Simulation summary

We ran r²SCAN + T-matrix and Boltzmann transport on a vacancy on O's site in rutile GeO2 (P42/mnm) (charge +2, no free-carrier scattering, 1e20 defects/cm³) (remark: this method missed its lab check on dopants that give free carriers; the defect's scattering is probably a little low; a lower structure may have been missed; this charge state may not be the stable one) and found that its average phonon-defect scattering rate at 1.5 THz is 0.54 ns⁻¹, its average phonon-defect scattering rate at 2 THz is 1.9 ns⁻¹, its average phonon-defect scattering rate at 3 THz is 12 ns⁻¹, its average phonon-defect scattering rate at 4 THz is 55 ns⁻¹, its average phonon-defect scattering rate at 6 THz is 51 ns⁻¹ and its average phonon-defect scattering rate at 8 THz is 93 ns⁻¹. When Mg on Si's site in 3C-SiC (F-43m) (charge -2, no free-carrier scattering, 1e20 defects/cm³) is calculated with PBEsol (partly with r²SCAN force constants) + T-matrix and Boltzmann transport (remark: the same calculation in r2SCAN missed its lab check on dopants that give free carriers; the defect's scattering is probably a little low), the average phonon-defect scattering rate at 2 THz is 0.080 ns⁻¹, the average phonon-defect scattering rate at 3 THz is 0.39 ns⁻¹, the average phonon-defect scattering rate at 4 THz is 1.4 ns⁻¹, the average phonon-defect scattering rate at 6 THz is 19 ns⁻¹, the average phonon-defect scattering rate at 8 THz is 100 ns⁻¹ and the average phonon-defect scattering rate at 12 THz is 51 ns⁻¹. When interstitial F in C (Fd-3m) (neutral, 1 unpaired electron, 1e20 defects/cm³) is calculated with HSE06 (partly with r²SCAN force constants) + T-matrix and Boltzmann transport (remark: the same calculation in r2SCAN missed its lab check; leaves out scattering by the defect's spin or reorientation; from a small supercell, whose images affect the defect strongly; rough, as an atom is too loosely held to be harmonic), the average phonon-defect scattering rate at 4 THz is 1.9 ns⁻¹, the average phonon-defect scattering rate at 6 THz is 84 ns⁻¹, the average phonon-defect scattering rate at 8 THz is 12 ns⁻¹, the average phonon-defect scattering rate at 12 THz is 12 ns⁻¹, the average phonon-defect scattering rate at 16 THz is 53 ns⁻¹ and the average phonon-defect scattering rate at 24 THz is 81 ns⁻¹. We ran PBEsol (partly with r²SCAN force constants) + T-matrix and Boltzmann transport on a Sb$_{In}$ center in InP (indium(III) phosphide) (defect charge +1, spin moment 1 μ$_{B}$, 1×10²⁰ defects per cm³, phonon-electron scattering not included) (remark: the same calculation in r2SCAN missed its lab check on dopants that give free carriers; the defect's scattering is probably a little low; leaves out scattering by the defect's spin or reorientation; from a small supercell, whose images affect the defect strongly) and found that its average phonon-defect scattering rate at 0.5 THz is 0.21 ns⁻¹, its average phonon-defect scattering rate at 1 THz is 6.8 ns⁻¹, its average phonon-defect scattering rate at 1.5 THz is 73 ns⁻¹, its average phonon-defect scattering rate at 2 THz is 31 ns⁻¹ and its average phonon-defect scattering rate at 3 THz is 4.3 ns⁻¹. We ran HSE06 (partly with r²SCAN force constants) + T-matrix and Boltzmann transport on a N$_{O}$ center in c-indium sesquioxide (charge-neutral paramagnetic centers with 1 unpaired electron, N$_{def}$ = 1×10^20 cm^-3) (remark: the same calculation in r2SCAN missed its lab check; leaves out scattering by the defect's spin or reorientation) and found that its average phonon-defect scattering rate at 0.5 THz is 0.013 ns⁻¹, its average phonon-defect scattering rate at 1 THz is 0.20 ns⁻¹, its average phonon-defect scattering rate at 1.5 THz is 1.1 ns⁻¹, its average phonon-defect scattering rate at 2 THz is 3.9 ns⁻¹, its average phonon-defect scattering rate at 3 THz is 18 ns⁻¹ and its average phonon-defect scattering rate at 4 THz is 18 ns⁻¹. We ran PBEsol (partly with r²SCAN force constants) + T-matrix and Boltzmann transport on an As$_{Al}$ center in AlN (aluminum nitride) (neutral, defect concentration 1 × 10²⁰ cm⁻³) (remark: the same calculation in r2SCAN missed its lab check) and found that its average phonon-defect scattering rate at 2 THz is 5.8 ns⁻¹, its average phonon-defect scattering rate at 3 THz is 260 ns⁻¹, its average phonon-defect scattering rate at 4 THz is 160 ns⁻¹, its average phonon-defect scattering rate at 6 THz is 120 ns⁻¹, its average phonon-defect scattering rate at 8 THz is 110 ns⁻¹ and its average phonon-defect scattering rate at 12 THz is 110 ns⁻¹. We ran HSE06 (partly with r²SCAN force constants) + T-matrix and Boltzmann transport on a Ru$_{Ga}$ center in GaAs (gallium(III) arsenide) (+1 charge state, 1 × 10²⁰ defects per cm³, excluding phonon scattering by free carriers) (remark: the same calculation in r2SCAN missed its lab check on dopants that give free carriers; the defect's scattering is probably a little low; from a small supercell, whose images affect the defect strongly) and found that its average phonon-defect scattering rate at 0.5 THz is 0.0058 ns⁻¹, its average phonon-defect scattering rate at 1 THz is 0.091 ns⁻¹, its average phonon-defect scattering rate at 1.5 THz is 0.79 ns⁻¹, its average phonon-defect scattering rate at 2 THz is 6.9 ns⁻¹, its average phonon-defect scattering rate at 3 THz is 19 ns⁻¹ and its average phonon-defect scattering rate at 4 THz is 8.0 ns⁻¹. We ran r²SCAN + T-matrix and Boltzmann transport on a F$_{i}$ center in Si (silicon) (-1 charge state, 1 × 10²⁰ defects per cm³, excluding phonon scattering by free carriers) (remark: this method missed its lab check on dopants that give free carriers) and found that its average phonon-defect scattering rate at 1 THz is 0.043 ns⁻¹, its average phonon-defect scattering rate at 1.5 THz is 0.27 ns⁻¹, its average phonon-defect scattering rate at 2 THz is 1.3 ns⁻¹, its average phonon-defect scattering rate at 3 THz is 170 ns⁻¹, its average phonon-defect scattering rate at 4 THz is 83 ns⁻¹ and its average phonon-defect scattering rate at 6 THz is 140 ns⁻¹.